DFT results

[rev-vdW-DF2] atomic Cl/Pd(111), clean surface, areal density of adsorbates: 0.95 nm⁻²: shortest bond from adsorbate Cl to surface Pd = 2.44 Å